Calculated properties

[r2SCAN] Ti2PtSi2 [P4/mbm]: DOS within ~0.2 eV of EF = 0.570 states/eV per atom
[HSE06] Ti2TaNi2Al5 [P4/mbm] (remark: doubtful: it includes the strain energy of another functional's geometry): formation energy = -0.46 eV per atom
[r2SCAN] Zn2Au4ScMg [#166], Au_Mg×, 32-atom simulation cell: DOS within ~0.4 eV of EF = 0.345 states/eV per atom
[SevenNet-l3i5 (machine-learned potential)] Co8Cu [I4/mmm]: softest optical mode frequency at q = 0 (negative if unstable) = 131.3 cm^-1